First-principles data

| Compound | Symmetry | System | Functional | Remark | Result |
|---|---|---|---|---|---|
| FeAl | Pm-3m | in tension along [100], other stresses relaxed | RPBE | past the first instability in r2SCAN | true tensile stress (at 7.5% tensile strain) 10.2 GPa; true tensile stress (at 10% tensile strain) 12.6 GPa; true tensile stress (at 12.5% tensile strain) 14.8 GPa; true tensile stress (at 15% tensile strain) 16.1 GPa; true tensile stress (at 16.2% tensile strain) 15.8 GPa; true tensile stress (at 17.5% tensile strain) 14.9 GPa |
| hydroxylated α-cristobalite SiO₂(101) (single silanols, 4.9 OH/nm²) | - | band of the O-C stretch of CH3 bonded to O (the higher in wavenumber of 2 such; one mode per cell) at the reacting site after the step O-Hf(OMe)3* → O-HfH(OMe)2* + H2C=O (earlier: Hf(OMe)4 monomer binds at O-H and loses OMe as MeOH), 1.6 nm² cell | DFT (PBEsol) | not checked against measurements; another conformer than in r2SCAN+rVV10; the product may have lower forms; rough, from few k-points | infrared intensity (per cell, summed over both in-plane directions) 110 km/mol |
| heavily magnesium-doped germanium (Fd-3m, 3.12% of sites substituted, 1.4×10²¹ cm⁻³) | - | periodic array of neutral dopants, at the undoped r2SCAN lattice, no spin-orbit coupling, conduction band edge taken at L | HSE06 on r2SCAN geometries | not checked against measurements; the band edge that is followed isn't the host's outermost in this method | calculated band gap of the undoped host 0.733 eV |
| (0001)-oriented hexagonal La₂O₃ with a hydroxylated surface carrying 10.0 OH sites per nm² | - | surface O atom (bonded to H and La, and to Hf of the adsorbate; donating an H bond to O; 0.2 Å above the adsorbate-free surface's top heavy atom) beside the adsorbed product of the step O-Hf(C5H5)(NMe2)2* + H2O → O-Hf(C5H5)(NMe2)(OH)* + HNMe2 (earlier: HfCp(NMe2)3 binds at O-H and loses NMe2 as HNMe2), coverage 0.83 per nm² | r2SCAN+rVV10 | one of several forms of this termination; the surface is metastable, as it has a lower form; the product may have lower forms | bond length O-H 0.97 Å; bond length O-La 2.52 Å; bond length O-Hf (to the adsorbate) 2.14 Å; hydrogen-bond length from H to its acceptor (donated to O) 1.96 Å |
| reaction Hf(HN(CH3)2)(N(CH3)2)(NH2)(Cp)* → Hf(N(CH3)2)(NH2)(Cp)* + HN(CH3)2* on Hf/N-terminated HfN(100) | - | - | rev-vdW-DF2 | this method puts whole depositions too far uphill | reaction energy (each species adsorbed separately) -0.80 eV |
| the reaction WO2Cl2* → WO2Cl* + Cl* on Si-terminated tetragonal WSi2(112) precovered with 8.0 Cl per nm² | - | 1.24 nm² cell | harmonic transition-state theory on rev-vdW-DF2 | this method missed its lab check on clean surfaces' barriers; the surface itself rearranges; the layer rearranges into a higher form than its reference, and a lower one may exist; an adsorbed state may be short-lived; the layer has a lower arrangement that the search missed; the saddle has no imaginary mode on a rigid slab; may include a further rebuilding of the surface; may be too fast, as any rise to the separated fragments isn't counted | log10 of the forward rate constant in s⁻¹ (200 °C) 11.0; log10 of the forward rate constant in s⁻¹ (300 °C) 11.2; log10 of the forward rate constant in s⁻¹ (400 °C) 11.4 |
| Si/Ti-terminated TiSi(210) with one Si atom 5.0 Å below the surface replaced by In | - | axes b < c < a | rev-vdW-DF2 | - | height of In above the clean surface's top atoms -4.95 Å; displacement of In from the lattice site 0.14 Å; distance from In to the nearest Si 2.55 Å; distance from In to the nearest Ti 2.62 Å; Bader charge of In -0.75 e; largest displacement of a host atom 0.21 Å |
| SiCl₃ on the CH₃-modified NiSi₂(111) slab (silicon termination, initial CH₃ surface density 3.5 per nm²) | - | 1.15 nm² cell | rev-vdW-DF2 | this method missed its lab check on clean surfaces | formation energy (against HCl(g), SiH4(g) and H2(g)) -3.19 eV; change in adsorption energy from the clean surface (positive if weaker) 0.14 eV |
| cassiterite (SnO₂) | - | niobium incorporated on the tin sublattice adjacent to aluminum incorporated on the tin sublattice, charge +1, spin 1/2, about Cs symmetry, nucleus: Sn with 6 O at 2.01 to 2.22 Å, 2.22 Å from the atom with the most spin | HSE06 hybrid DFT | the isotropic part lacks core polarization | isotropic ¹¹⁹Sn hyperfine coupling a 91.8 MHz; axial ¹¹⁹Sn hyperfine coupling b (A∥ = a + 2b) 4.72 MHz |
| monoclinic HfO₂ | - | tungsten incorporated on the hafnium sublattice adjacent to lanthanum incorporated on the hafnium sublattice, charge -1, spin 1, about C1 symmetry, nucleus: Hf with 7 O at 2.05 to 2.26 Å, 3.4 Å from the atom with the most spin | DD-PBE0 on HSE06 geometries | - | net spin on the atom (in its Voronoi cell) 0.004 electrons |
| HfZrO4 | Pc | W on Hf's site next to a vacancy of O, an ordered alloy, in its lowest form at each charge | HSE06 hybrid DFT | not checked against measurements | relaxation volume (charge +3, Fermi level at the valence band top) -1.4 Å³; relaxation volume (charge +3, Fermi level at the conduction band bottom) 3.8 Å³ |
| Zn-Ge codoped zincblende GaN with 4.17% and 4.17% of the cations replaced, respectively | - | stress-free, one quasi-random Ga44Zn2Ge2N48 cell | r2SCAN+rVV10 | the same calculation in HSE06 missed its lab check | calculated band gap (counting any defect levels) 1.54 eV |